Calculated properties

compound; space group; case; functional; remark; result
scission of surface-bound CHCCHC into surface-bound CCHC and CH on Rh(111); -; -; r2SCAN+rVV10//rev-vdW-DF2; "the same calculation in rev-vdW-DF2 missed its lab check; a much lower path may exist; the slab's lower magnetic state isn't used"; energy barrier for the surface reaction from the adsorbed initial state 1.33 eV
amorphous InGaZnO4 (a-InGaZnO4); -; Ga atom (bonded to 4 O at 1.84 to 1.88 Å), defect-free, quenched sample 6; r2SCAN with semicore states; "such values missed their lab check; a learned potential made the glass"; C_Q(⁷¹Ga) 18.2 MHz
w-AlN; -; Mg incorporated on the Al sublattice, charge 0, spin 1/2, about C3v symmetry; DD-PBE0 on HSE06 geometries; -; "spin population summed over all Al atoms -0.01 electrons; spin population summed over all Mg atoms 0.02 electrons; spin population summed over all N atoms 0.98 electrons"
Mg and Ta co-doped wurtzite GaN (33.3% and 16.7% of cation sites, respectively); -; stress-free, one quasi-random Ga24Mg16Ta8N48 cell; r2SCAN+rVV10; not checked against measurements; "lattice parameter a 3.300 angstrom; unit-cell parameter c 5.190 angstrom"
amorphous In-Ga-Zn-O (In:Ga:Zn = 10:1:1); -; "O atom (bonded to 4 In; 3.42 Å from the defect) at interstitial H (charge +1; as a hydroxyl; nearest metals In at 2.5 Å, In at 2.7 Å, Ga at 2.7 Å, In at 2.8 Å and In at 2.9 Å)"; DFT-r2SCAN; "not checked against measurements; a learned potential made the glass; includes a lasting rearrangement of the glass; without the cell's charged background, about 0.2 eV higher per unit of positive charge; with the core hole its sign may differ"; "initial-state O 1s binding energy relative to the average for oxygen in the defect-free film -0.14 eV; O 1s BE shift (initial state only, same atom, defective minus pristine) 0.07 eV"
a free-standing (100) film of 8 cation layers cut from tetragonal (P42/nmc) ZrO2; -; indexed on a 3.6 × 3.6 × 5.2 Å cell, at -1.5% biaxial strain, bare; r2SCAN+rVV10; "not checked against measurements; the film left that phase as it relaxed, and what it became depends on the search"; "cation Bader charge averaged over cation layer 1 on both sides (layer 1 = outermost) 2.61 e; cation Bader charge averaged over cation layer 2 on both sides (layer 1 = outermost) 2.65 e; cation Bader charge averaged over cation layer 3 on both sides (layer 1 = outermost) 2.66 e; cation Bader charge averaged over cation layer 4 on both sides (layer 1 = outermost) 2.67 e"
amorphous In-Ga-Zn-O (In:Ga:Zn = 2:3:1); -; "O atom (bonded to 2 In, 1 Ga and 1 Zn; to 1 In, 1 Ga and 1 Zn without the defect; 3.67 Å from the defect) at an O vacancy (charge +2; the missing O was bonded to 1 In, 2 Ga and 1 Zn; nearest metals Ga at 1.9 Å, Ga at 2.2 Å, Zn at 2.3 Å, In at 2.7 Å and Ga at 3.0 Å)"; LAK on r2SCAN geometries; "such values missed their lab check; a learned potential made the glass"; nuclear quadrupole coupling constant C_Q of ¹⁷O 3.78 MHz
three-coordinated Si defect (2 × Si, 1 × O neighbors) near the interface of Si(001) with Al2O3; -; 0.6 Å into the Si from interface 1, the upper (001) face of Si against Al2O3, total charge 0, reaction: Si• + HF → Si-F + H; DFT-r2SCAN; "one path at one site in one model; a route with other bond changes is lower; the released atom ends up bonded, not free; not checked against measurements"; transition-state energy relative to the isolated neutral dangling bond and gas-phase HF 0.91 eV
Ti at the fcc Cu Σ13 (510)[001] symmetric tilt boundary; -; one solute atom per 0.98 nm²; RPBE; the same calculation in r2SCAN missed its lab check; impurity segregation energy from substitutional solution in bulk copper, energetically most favourable site (negative if bound) -0.65 eV
amorphous Al2O3 with 7.2 OH per nm²; -; tricarbonyl(trimethylenemethane)ruthenium adsorbed, 1.11 nm² cell, gas at 10 Pa; transition-state theory on HSE06-D3(BJ)//r2SCAN+rVV10; "not checked against measurements; one patch of a glass that a learned potential made; the slab has a lower form"; log10 of the fractional coverage of physisorbed or chemisorbed intact molecules in equilibrium with the gas at 250 °C, not counting reactions -6.3
CH3CH* → CH3* + CH* on Si-terminated CoSi2(111); -; -; rev-vdW-DF2; this method missed its lab check; energy barrier for the surface reaction from the adsorbed initial state 2.07 eV
amorphous In-Ga-Zn-O (In:Ga:Zn = 1:4:1); -; "Ga atom (neighbours O at 1.90, 1.93, 1.93, 1.98 and 2.02 Å; nearest metal Ga at 2.97 Å; 3.43 Å from the defect) at interstitial H (charge 0; as H on metal; nearest metals Zn at 2.0 Å, Ga at 2.1 Å, Ga at 2.6 Å, Ga at 2.9 Å and Ga at 3.2 Å)"; LAK on r2SCAN geometries; "a learned potential made the glass; the isotropic part lacks core polarization; this form is never the stable one in HSE06"; "⁶⁹Ga Fermi-contact hyperfine constant -19.0 MHz; smallest-magnitude principal value of the ⁶⁹Ga hyperfine tensor -18.5 MHz; ⁶⁹Ga hyperfine tensor eigenvalue of second-largest magnitude -19.1 MHz; largest-magnitude principal component of the gallium-69 hyperfine interaction -19.4 MHz"
amorphous SiO2 film surface with an areal OH density of 4.1/nm²; -; "reaction [C4H9O3P]H* + Mo(NtBu)2(NMe2)2 → [C4H9O3P]Mo(NtBu)2(NMe2)* + HNMe2 (Mo(NtBu)2(NMe2)2 = bis(tert-butylimido)bis(dimethylamido)molybdenum) at a full inhibitor layer of butylphosphonic acid (bound by BuPO3H2 + OH* → PC4H10O3* + H2O; 3.4 per nm²), less one molecule per cell,, 1.45 nm² cell, gas at 10 Pa"; transition-state theory on HSE06-D3(BJ)//r2SCAN+rVV10; "not checked against measurements; a lower path may exist; from a constrained structure, not a true saddle; one patch of a glass that a learned potential made; the slab has a lower form; the top may be a constrained point on the way into the layer; with estimated vibrations"; "Arrhenius activation energy for reaction from the adsorbed state (250 °C) 0.43 eV; log10 of the rate constant from the adsorbed state in s⁻¹ at 250 °C 3.6; lg of the reactive collision probability at the surface at 250 °C -6.8"
substrate-free HfO2 film with a thickness of 8 cation layers, cut parallel to the (011) plane of the polar Pca21 crystal; -; polar axis c, 1×2 cell, with 1 × (OH⁻ added on the positive face and H⁺ added on the negative face) per 74 Å² cell; one-shot HSE06 on r2SCAN+rVV10 orbitals and geometries; "this method missed its lab check; sensitive to the arrangement of H; the k-mesh can miss a band edge"; "ionization energy from the bulk VBM at the positive polar surface 7.18 eV; IE from the bulk valence band edge (P⁻ face) 7.70 eV"
NiYP; P63/mmc; r2SCAN structure; HSE06 + Boltzmann transport with a constant mean free path; the same calculation in r2SCAN missed its lab check; "ordinary low-field Hall coefficient RH for B ∥ a at 295 K (negative for electrons) -3.33 ×10⁻¹⁰ m³/C; weak-field ordinary Hall constant at 295 K for a c-axis field (positive if hole-like) 7.26 ×10⁻¹⁰ m³/C; orientation-averaged normal Hall coefficient at 295 K (low field, negative for n-type conduction) 0.203 ×10⁻¹⁰ m³/C"
bare ruthenium(0001); -; "reaction Ru(EtCp)(NC4H4) → Ru(EtCp)* + NC4H4* (Ru(EtCp)(NC4H4) = (ethylcyclopentadienyl)(pyrrolyl)ruthenium) at a full inhibitor layer of acetic acid (bound by AcOH → C2H3O2* + ½ H2; 7.6 per nm²), less one molecule per cell,, 1.57 nm² cell, gas at 10 Pa"; transition-state theory on r2SCAN+rVV10; "not checked against measurements; a surface atom is drawn up, over an unknown barrier; an inhibitor lifts off the surface, over an unknown barrier; from a constrained structure, not a true saddle; includes a rearrangement of the surface; the inhibitors move aside, over an unknown barrier; with estimated vibrations"; "log10 of the prefactor of the reaction from the adsorbed state in s⁻¹ at 250 °C 12.9; log10 of the rate constant from the adsorbed state in s⁻¹ at 250 °C -56.5"
surface reaction Mo(cyclo[C(CHCH3)CHCHCHCHCH])_ads → Mo_ads + cyclo[C(CHCH3)CHCHCHCHCH]_ads on Mo(110); -; -; rev-vdW-DF2; close to its periodic image, so may depend on the cell's size; "TS Mo···C distance (bond cleavage) 2.98 angstrom; magnitude of the imaginary vibrational wavenumber at the saddle point, slab kept rigid 37 cm^-1; net charge on the adsorbate at the saddle point (Bader partitioning) -1.40 e; E_ZPE(TS) − E_ZPE(IS) -0.01 eV"
clean (110) surface of tungsten; -; "C atom (bonded to 3 H and N; one of 6 alike) of intact adsorbed HfCp(NMe2)3, coverage 0.88 per nm²"; r2SCAN on r2SCAN+rVV10 geometries; -; "net Bader charge of the carbon atom in the ground state 0.30 e; final-state partial charge on C from Bader analysis, including the charge of the core hole -0.80 e; ΔN_Bader of the adsorbate (core-hole state minus ground state, overestimates charge transfer) 0.60; initial-state C 1s CLS range over like atoms (max − min) 0.45 eV"
gaseous ZrCp(NMe2)2; -; name: (cyclopentadienyl)bis(dimethylamido)zirconium; binary-encounter-Bethe (BEB) theory on Hartree-Fock orbitals with an ωB97M-V threshold; "not checked against measurements; Hartree-Fock's electronic state may differ from DFT's"; "maximum total electron-impact ionization cross section 31.5 Å²; peak position of the electron-impact ionization cross section 73 eV"
native copper oxide modeled as Cu2O(100) with 5.6 bridging OH nm⁻²; -; "reaction [C4H9S]* + HfCl4 → Cl* + [C4H9S]HfCl3 at a full inhibitor layer of butanethiol (bound by BuSH + OH* → C4H9S* + H2O; 5.6 per nm²), less one molecule per cell,, 1.43 nm² cell"; optB88-vdW//r2SCAN+rVV10; not checked against measurements; reaction energy between isolated reactants and isolated products 1.44 eV
individual K atom on free-standing graphene with a pore-6 defect (six atoms of one ring removed), its 6 edge atoms each decorated with a single F; -; at the transition state for passing through; r2SCAN+rVV10; -; "magnitude of z relative to the sheet midplane 0.02 angstrom; QB(K) 0.88 e; atomic moment of potassium by Hirshfeld analysis 0.00 Bohr magnetons; net magnetic moment (spin) 0 Bohr magnetons; d_min(K–F) 2.34 angstrom; d_min(K–C) 2.71 angstrom"
zinc-blende InP; F-43m; vacancy of In, charge -1, spin 1, about C2v symmetry, nucleus: P with 4 In at 2.56 to 2.57 Å, 4.09 Å from the atom with the most spin, mean of 4 alike; DD-PBE0 on HSE06 geometries; "a lower, rearranged state exists; the ground state is unsure"; net spin within the atom's Voronoi cell 0.045 electrons
amorphous gallium zinc oxide with an atomic Ga:Zn ratio of 1:5; -; O atom (bonded to 4 Zn at 1.95 to 2.00 Å), defect-free, quenched sample 2; r2SCAN with semicore states; "such values missed their lab check; a learned potential made the glass; the sign means little, as η is near 1"; nuclear quadrupole coupling constant C_Q of ¹⁷O -1.78 MHz
Mg-doped monoclinic HfO2 (P21/c) with Mg on 3.12% of cation sites and charge-compensating vacancies on 1.56% of O sites; -; clamped to the polar phase's (001) plane at -3% biaxial strain, in its own lowest orientation, one quasi-random Hf31MgO63 cell; DFT (LDA); not checked against measurements; theoretical band gap Eg (counting any defect levels) 3.86 eV